NbWSi₄ [Amm2] (+2.4% isotropic strain within the (010) plane) was studied in r²SCAN, where its V/N equals 14.7 Å^3/atom.